Computed values

## O vacancy with 2 H atoms added near the interface between Si4O5N2 and Si(001), at a depth of 0.6 Å in amorphous Si4O5N2 from interface 1
hybrid DFT (HSE06) results
remark: one site in one model; one charge is only metastable; this method missed its lab check
transition level above valence band of Si (+2/+1): -0.25 eV
transition level above valence band of Si (+2/0): -1.13 eV
transition level above valence band of Si (+1/0): -2.01 eV

## V_O near the interfaces of a HfO2/SiO2 bilayer on Si(001), a-SiO2, 0.8 Å from interface 3, the 2nd SiO2/HfO2 interface, 2 Hf + 1 Si nearest neighbours
hybrid DFT (HSE06) results
remark: one site in one model; a metastable level; not converged with the cell's size; this method missed its lab check
transition level above valence band of Si (+2/+1): 0.51 eV
transition level below conduction band of Si (+2/+1): 0.62 eV
transition level above valence band of amorphous HfO2 (+2/+1): 3.72 eV
transition level below conduction band of amorphous HfO2 (+2/+1): 1.83 eV
transition level above valence band of amorphous SiO2 (+2/+1): 4.35 eV
transition level below conduction band of amorphous SiO2 (+2/+1): 3.12 eV